Simulation summary

formula  case  functional  remark  quadrupole coupling C_Q of ⁷¹Ga [MHz]  field-gradient asymmetry η
a-In–Ga–Zn–O with cation ratio In:Ga:Zn = 1:3:2  Ga atom (neighbours O at 1.81, 1.82 and 1.84 Å; H at 1.72 Å; nearest metal Zn at 2.94 Å; 1.72 Å from the defect) at an O vacancy holding one H (charge +1; as H on metal; the missing O was bonded to 1 In and 2 Ga; nearest metals Ga at 1.9 Å, Ga at 1.9 Å, In at 2.7 Å, Zn at 3.4 Å and In at 3.5 Å)  r²SCAN  such values missed their lab check; a learned potential made the glass  26.6  0.68